Cu-site Li in amorphous Cu₅₀Ta₅₀, mean over sites by RPBE on r2SCAN geometries (remark: not checked against measurements; a learned potential made the glass; only 1 site gave a value; sites were chosen for an easy hop of the host's atom) -> barrier to hop into a neighbouring Cu vacancy 0.53 eV